Computed values

When an In atom (bonded to 5 O and 1 H; to 6 O without the defect; 1.97 Å from the defect) at an O vacancy holding one H (charge +1; as H on metal; the missing O was bonded to 2 In and 2 Ga; nearest metals Ga at 1.8 Å, In at 2.1 Å, Ga at 2.3 Å, In at 2.5 Å and In at 3.6 Å) in amorphous InGaZnO4 cooled from the melt at 270 K/ps is calculated with DFT (r2SCAN) (remark: not checked against measurements; a learned potential made the glass; without the cell's charged background, about 0.2 eV higher per unit of positive charge; with the core hole its sign may differ), the initial-state In 1s binding energy relative to the average for indium in the defect-free film is 0.05 eV and the ΔEB(In 1s, initial state) with respect to the same site in the defect-free cell is 0.50 eV.